Computed values

PdSr in Cmcm, orthorhombic, (001) surface plane, PdSr termination above PdSr by r2SCAN → isotropic surface stress f (tensile positive) 0.8 N/m
rutile SnO2 in P42/mnm, Al on Sn's site next to Nb on Sn's site by HSE06 → net spin magnetic moment m_s at defect charge +1 1 μ_B, net spin magnetic moment m_s at defect charge 0 0 μ_B
wurtzite AlN in P6₃mc, hexagonal, silicon dopant on an aluminum site neighboring a calcium dopant on an aluminum site by HSE06 (remark: another spin is within 0.1 eV) → net spin magnetic moment m_s at defect charge +2 2 μ_B
CoP2 in P21/c, (001) surface, ending in P over P and Co, from the bulk band edges by r2SCAN → CBM depth below vacuum 4.82 eV
ordered ZnTe₀.₅Se₀.₅ in P-4m2, tetragonal, hydrogen in an interstitial position by r2SCAN+rVV10 with HSE06 band edges → E(+/-) - E_VBM 1.13 eV, E_CBM - E(+/-) 0.85 eV
Mg₃As₂ in Ia-3, cubic, germanium dopant on an arsenic site, under growth conditions most conducive to the defect, on the 8a site at (0, 0, 0) by r2SCAN with HSE06 band edges → defect formation energy at mid-gap 1.05 eV
zinc-blende Ge₀.₅Si₀.₅, yttrium dopant on a germanium site, under the most favorable growth conditions for the defect by r2SCAN with HSE06 band edges → defect formation energy at mid-gap 4.01 eV
ZrOTe in P4/nmm, tetragonal, tellurium vacancy, under the most favorable growth conditions for the defect by r2SCAN+rVV10 with HSE06 band edges (remark: further charges may be stable) → defect formation energy at mid-gap 1.24 eV
Ca3Zn3Te2O12 in Ia-3d, Te on Zn's site, in the growth that favours it most by r2SCAN with HSE06 band edges (remark: further charges may be stable) → defect formation energy ΔH_D,q (q = +4, E_F = E_V) -4.22 eV, defect formation energy ΔH_D,q (q = +3, E_F = E_V) -3.27 eV, defect formation energy ΔH_D,q (q = +2, E_F = E_V) -2.46 eV, defect formation energy ΔH_D,q (q = +1, E_F = E_V) 0.51 eV, defect formation energy ΔH_D,q (q = 0, E_F = E_V) 3.96 eV
h-BN in P63/mmc, N vacancy by r2SCAN+rVV10 with HSE06 band edges → E(+/0) - E_VBM 3.21 eV, donor ionization energy (+/0) 2.31 eV, acceptor ionization energy (0/-) 4.28 eV, E_CBM - E(0/-) 1.24 eV
arsenopyrite (FeAsS) by r2SCAN → E_hull 5 meV atom⁻¹, cohesion energy 3.86 eV atom⁻¹, density ρ 6.34 g cm⁻³ [experiment: density 6.07 g/cm³ (arsenopyrite, natural mineral)]
Cd₃GeCl₈ in R-3m, rhombohedral by r2SCAN+rVV10 → monolayer thickness excluding van der Waals radii 2.92 Å, lattice strain on going from bulk to free-standing monolayer -0.3 %, bulk interlayer spacing 5.82 Å, shortest interatomic distance between layers 3.66 Å